First-principles data

Compound; Space group; System; Method; Remark; Result
the gas-phase ligand exchange HfCl4 + BBr3 → HfBrCl3 + BBr2Cl; -; -; r2SCAN-D4//ωB97X-D3(BJ); not checked against measurements; reaction enthalpy at 298 K -9.0 kJ/mol
wurtzite aluminum nitride; P63mc, #186; pair made of a Be substitutional on Al and a C substitutional on N, charge state 0; r²SCAN; such values missed their lab check, which had only other elements; "initial-state Al 2p binding-energy shift from the perfect crystal (mean over 3 atoms 2.5 Å from the defect's centre) -0.35 eV; initial-state Al 2p binding-energy shift from the perfect crystal (mean over 3 atoms 3.8 Å from the defect's centre) 0.04 eV; initial-state Al 2p binding-energy shift from the perfect crystal (one atom 4.1 Å from the defect's centre) 0.15 eV"
one extra H2O molecule (intact or dissociated into two OH groups) in low-density a-InGaZnO4 (5.53 g/cm³); -; -; HISS; "a learned potential made the glass; not checked against measurements, and a related check on crystals missed"; standard deviation over sites beside voids of the energy as two hydroxyls less that as the whole molecule 0.48 eV
gas-phase abstraction Ru(CH2CHCH2)2(cod) + OH → Ru(cyclo[CH2CH2CHCHCH2CHCHCH])(CH2CHCH2)2 + H2O; -; cod: 1,5-cyclooctadiene; ωB97M-V//ωB97X-D3(BJ); -; "Eckart tunneling factor at the highest transition state (100 °C) 1; Eckart tunneling factor at the highest transition state (200 °C) 1; Eckart tunneling factor at the highest transition state (300 °C) 1; Eckart tunneling factor at the highest transition state (400 °C) 1"
gas-phase protonolysis TS for Al(C2H5)F2 + HF → AlF3 + C2H6; -; singlet PES; ωB97X-D3(BJ); -; "magnitude of the imaginary frequency 620 cm-1; total Hirshfeld charge on the first reactant's atoms -0.05 e"
dissociation of adsorbed CHC to adsorbed CH and C on the Ir(111) surface with atomic nitrogen preadsorbed at a coverage of 5.8 nm⁻²; -; in-plane cell area 1.03 nm²; rev-vdW-DF2; -; "C-C distance in the transition state (breaking bond) 1.99 Å; magnitude of the transition state's imaginary frequency (rigid slab) 516 cm-1; net Bader charge on the adsorbate in the transition state -0.52 e; zero-point correction to the forward barrier -0.05 eV"
otherwise clean GaAs(110) surface; -; reaction H* + H* → H2(g) (recombinative desorption) at two bonded surface atoms (Ga-H and Sb-H), A = 1.35 nm² per surface cell; transition-state theory on r2SCAN+rVV10; this method missed its lab check on barriers; "log10 of the rate constant of crossing the barrier in s⁻¹ (400 °C) 5.5; log10 of the rate constant of crossing the barrier in s⁻¹ (550 °C) 6.9; log10 of the rate constant of crossing the barrier in s⁻¹ (700 °C) 7.8"
aqueous cleavage of the Ge-O bond of Ge(OH)3-OSiH3 (a cluster model of SiGe's oxide) by oxalic acid; -; 3 added explicit waters, c(etchant) = 1 mol/L, along the associative path; ωB97M-V/C-PCM//B3LYP-D4; this method missed its lab check; "Gibbs energy of the reactant complex relative to the separated reactants (25 °C) 37.2 kJ/mol; Gibbs energy of the first transition state relative to the separated reactants (Ge-O forms, 25 °C) 53.1 kJ/mol; Gibbs energy of the first intermediate relative to the separated reactants (adduct, 25 °C) 45.0 kJ/mol; Gibbs energy of the second transition state relative to the separated reactants (H transfer, 25 °C) 39.9 kJ/mol; Gibbs energy of the second intermediate relative to the separated reactants (adduct, 25 °C) 11.7 kJ/mol; Gibbs energy of the third transition state relative to the separated reactants (Ge-O forms and 3 H transfers, 25 °C) 61.0 kJ/mol"
O_i near the a-HfO2/a-In2O3 interface; -; depth 2.5 Å in amorphous HfO2 measured from interface 1, bonds to 2 Hf and 1 O in the +2 charge state and to 3 Hf in the -2 state, Fermi energy at the VBM of a-In2O3, referenced to molecular O2; HSE06; "one site in one model; its depth differs with its charge; not checked against measurements"; formation energy (charge +2) -1.31 eV
ZrSSe over ZrSe2 (Se, Zr and S planes from the bottom up) at the AbC AcB/AbC BaC midpoint stacking; -; stacking notation starts at the bottom, capitals mark anions, common in-plane lattice imposed on the layers; HSE06-D3(BJ) on r2SCAN+rVV10 geometries; "not checked against measurements; sensitive to the layer spacing, which this method didn't relax"; energy relative to AbC AcB stacking 23.14 meV per unit cell
interstitial Rh atom in densified a-SiO2; -; q = -1, midgap Fermi level, mean over the most stable site in each supercell; DD-PBE0 on r2SCAN geometries; "not checked against measurements; the glass is a bond-switching model"; solution energy (against a free Rh atom) 1.75 eV
N-precovered Rh(111) (3.8 N per nm²) with adsorbed Rh(CH2CHCH2)2; -; in-plane cell area 1.57 nm²; rev-vdW-DF2; -; "shortest bond from adsorbate Rh to surface Rh 2.49 Å; shortest bond from adsorbate C to surface Rh 2.10 Å; longest Rh-C bond length within the adsorbate 2.21 Å; longest C-C bond length within the adsorbate 1.47 Å"
gaseous IrI(CO)3; -; name: tricarbonyliodoiridium; G0W0@ωB97X-D3(BJ)//ωB97X-D3(BJ); not checked against measurements; "binding energy of occupied level 13 (counted from the highest, with levels of like energy grouped) 19.6 eV; binding energy of occupied level 14 (counted from the highest, with levels of like energy grouped) 19.9 eV; binding energy of occupied level 15 (counted from the highest, with levels of like energy grouped) 20.2 eV; binding energy of occupied level 16 (counted from the highest, with levels of like energy grouped) 20.8 eV; binding energy of occupied level 17 (counted from the highest, with levels of like energy grouped) 35.4 eV; binding energy of occupied level 18 (counted from the highest, with levels of like energy grouped) 36.1 eV"
hexagonal AlTi2N; P63/mmc, #194; Cr substitutional on Al; r²SCAN; -; "Bader charge of Cr -0.68 e; magnetic moment of Cr 3.26 μB; relaxation volume 1.1 Å³; shortest Cr-Ti distance 2.83 Å; shortest Cr-Al distance 2.93 Å"
amorphous Ga-Zn-O with Ga:Zn = 5:1; -; Ga atom (bonded to 4 O at 1.86 to 1.91 Å), quenched sample no. 6, free of defects; r²SCAN; "such values missed their lab check; a learned potential made the glass; the sign means little, as η is near 1"; "quadrupole coupling C_Q of ⁷¹Ga -17.5 MHz; field-gradient asymmetry η 0.94"
wurtzite GaN; P63mc; Si on Ga's site next to interstitial H, net spin 1 μB at charge +1 and 0 μB at charge 0; HISS; "one charge is never the lowest (negative U); the pair isn't bound at some charges; such values missed their lab check"; "vertical emission energy if radiative (electron capture at charge +1) 0.92 eV; vertical photoionization energy (electron release from charge 0) 3.67 eV; vertical emission energy if radiative (hole capture at charge 0) 0.39 eV; vertical photoionization energy (hole release from charge +1) 3.14 eV"
stibnite Sb2S3; Pnma; Sn on S's site, on the 4c site with 3 Sb neighbours at a mean 2.75 Å, in the growth that favours it most, with chemical potentials relative to the elements of -0.51 eV for Sn and -0.53 eV for S; r2SCAN+rVV10 with HSE06 band edges; not checked against measurements; "formation energy with Fermi level at valence band top (charge -1) 3.11 eV; formation energy with Fermi level at valence band top (charge -2) 4.38 eV; formation energy with Fermi level in mid gap 1.54 eV"
reaction Ru(C6H6)(chd)* → Ru(C6H6)* + chd* on Al-terminated RuAl(100) precovered with 14.9 Al per nm²; -; 1.61 nm² cell, chd: 1,3-cyclohexadiene; RPBE//rev-vdW-DF2; "the barrier may be too high, as the path starts above the reactants' lowest state; the layer is metastable; no saddle, and the path may rise further"; energy of the proposed path's top relative to the gas-phase reactant 3.18 eV
surface reaction CH3CHCHC_ads → CH2CHCHC_ads + H_ads on tetragonal MoSi2(110) terminated by both Mo and Si atoms; -; -; harmonic transition-state theory on rev-vdW-DF2; this method missed its lab check on barriers; "log10 of the forward rate constant in s⁻¹ (200 °C) 2.0; log10 of the forward rate constant in s⁻¹ (300 °C) 3.8; log10 of the forward rate constant in s⁻¹ (400 °C) 5.2; log10 of the backward rate constant in s⁻¹ (300 °C, per site at unit coverages) 6.3"
initially bare α-Al2O3(0001), after replacing 7.3 O per nm² by S; -; surface area of 1.37 nm² per cell; r2SCAN+rVV10; a rebuilt layer, which a real surface needn't reach; "mean Bader charge before the modification (surface Al bonded to 1 S of the added atoms) 2.59 e; mean Bader charge after the modification (surface Al bonded to 1 S of the added atoms) 2.54 e; mean length of the intact back bonds to O before the modification (surface Al bonded to 1 S of the added atoms) 1.875 Å; mean length of the intact back bonds to O after the modification (surface Al bonded to 1 S of the added atoms) 1.832 Å"
amorphous In-Zn-O with In:Zn = 1:3; -; "O atom (bonded to 2 In and 2 Zn; 2.89 Å from the defect) at an O vacancy holding two H (charge 0; as two H on metals; the missing O was bonded to 3 In and 1 Zn; nearest metals In at 1.7 Å, Zn at 2.3 Å, In at 2.4 Å, In at 2.7 Å and In at 3.6 Å)"; r²SCAN; "such values missed their lab check; a learned potential made the glass"; "quadrupole coupling C_Q of ¹⁷O 2.70 MHz; field-gradient asymmetry η 0.21"
reaction 22/7 Mo5Si3(s) + Mo(C6H6)2(g) → 33/7 MoSi2(s) + 12 MoC(s) + 6 H2(g); -; -; rev-vdW-DF2; this method missed its lab check, putting depositions too far uphill; "electronic reaction energy -4.18 eV; reaction free energy with each gas at 1 bar (200 °C) -7.85 eV; reaction free energy with each gas at 1 bar (300 °C) -8.28 eV; reaction free energy with each gas at 1 bar (400 °C) -8.75 eV"
MgZnO2; Pmc21; Mn on Mg's site, an ordered alloy; HSE06; this method missed its lab check on levels; emission width at 300 K (electron capture at charge +1) 0.78 eV
hexagonal titanium disilicide; P6222, #180; C40 structure, uniaxial tension along [10-10], all other stress components relaxed; r²SCAN; -; "distance between the Ti-Si neighbours that the load stretches most (at 0% tensile strain) 2.759 Å; distance between the Ti-Si neighbours that the load stretches most (at 1% tensile strain) 2.788 Å; distance between the Ti-Si neighbours that the load stretches most (at 2.5% tensile strain) 2.831 Å; distance between the Ti-Si neighbours that the load stretches most (at 5% tensile strain) 2.905 Å; distance between the Ti-Si neighbours that the load stretches most (at 7.5% tensile strain) 2.984 Å; distance between the Ti-Si neighbours that the load stretches most (at 10% tensile strain) 3.074 Å"
(100) face of bare copper; -; ordered monolayer of the amine C10H6F17N (R-NH2 → RNH2*, R = 1H,1H,2H,2H-perfluorodecyl), 1-molecule cell, 3.16 molecules/nm²; optB88-vdW on rev-vdW-DF2 geometries; not checked against measurements; reaction energy per molecule (from the uncoated surface and the gas, negative if favourable) -1.98 eV
chlorinated monoclinic HfO2(-111), with 9.2 Cl per nm²; -; reaction Hf* + 4 Cl* + 2 CNCH3(g) → Hf vacancy + HfCl4(CNCH3)2(g) at a top Hf atom (originally bonded to 4 O and 3 Cl), 1.31 nm² cell; ωB97M-V//r2SCAN+rVV10; "not checked against measurements; includes the strain of a crowded layer; may include a rearrangement of the surface"; overall reaction energy per atom removed 0.25 eV
(111) face of bare nickel; -; ordered monolayer of the amine C10H6F17N (R-NH2 → RNH2*, R = 1H,1H,2H,2H-perfluorodecyl), 1-molecule cell, 2.75 molecules/nm²; rev-vdW-DF2; "not checked against measurements; uncertain by about 0.2 μB"; change in the ferromagnetic slab's spin moment on coating -0.3 μB per molecule
a-Ga2O3; -; "Ga atom (neighbours O at 1.83, 1.84 and 1.94 Å; H at 1.54 Å; nearest metal Ga at 2.91 Å; 1.54 Å from the defect) at interstitial H (charge -1; as H on metal; nearest metals Ga at 1.5 Å, Ga at 2.6 Å, Ga at 3.4 Å, Ga at 3.4 Å and Ga at 3.5 Å)"; LAK ΔSCF on r2SCAN geometries; "not checked against measurements; a learned potential made the glass; usually not the lowest form at this charge; without the cell's charged background, about 0.2 eV higher per unit of positive charge"; core-level Ga 2p binding-energy shift (relative to its element's mean in the defect-free film) -0.85 eV
monoclinic zirconia; P21/c, #14; pair made of a Ge substitutional on Zr and a N substitutional on O, most stable geometry for each charge state; HSE06; not checked against measurements; "relaxation volume (charge -1, Fermi level at the valence band top) 0.5 Å³; relaxation volume (charge -1, Fermi level at the conduction band bottom) 1.1 Å³; slope of the formation energy with tensile biaxial strain in the (001) plane (charge -1, Fermi level at the valence band top) 8 meV/%; slope of the formation energy with tensile strain under uniaxial stress along [100] (charge -1, Fermi level at the valence band top) -73 meV/%"
vacuum-separated Hf0.5Zr0.5O2 (-111) slab containing 6 cation layers and constructed from the monoclinic structure (space group P21/c); -; Hf and Zr in alternate planes, bare, doped with 1 La for Hf and 1 F for O per 44 Å² cell, dopants in the outermost cation layer; one-shot HSE06 on r2SCAN+rVV10 orbitals and geometries; the same calculation in r2SCAN+rVV10 missed its lab check; segregation energy from the film's middle (negative if favorable) -2.561 eV per La
reaction Si3H8* → SiH3SiH2SiH2* + H* on Si-terminated IrSi(011) (axes b < a < c) precovered with 4.4 PF3 per nm²; -; in-plane cell area 1.57 nm²; RPBE//rev-vdW-DF2; the reactant is unbound in this method, so this means little; activation barrier from the adsorbed reactant 1.97 eV
zinc-blende gallium arsenide; F-43m, #216; Sn substitutional on As, charge state +1, 2 unpaired electrons, free-carrier scattering neglected, defect concentration 1 × 10²⁰ cm⁻³; PBEsol (partly with r2SCAN force constants) + T-matrix and Boltzmann transport; "the same calculation in r2SCAN missed its lab check on dopants that give free carriers; leaves out scattering by the defect's spin or reorientation; rough, as its electronic state depends on the k-points"; "mean phonon-defect scattering rate from the mass change alone (0.5 THz) 0.0055 ns⁻¹; mean phonon-defect scattering rate from the mass change alone (1 THz) 0.12 ns⁻¹; mean phonon-defect scattering rate from the mass change alone (1.5 THz) 1.5 ns⁻¹; mean phonon-defect scattering rate from the mass change alone (2 THz) 8.5 ns⁻¹; mean phonon-defect scattering rate from the mass change alone (3 THz) 4.9 ns⁻¹; mean phonon-defect scattering rate from the mass change alone (4 THz) 3.4 ns⁻¹"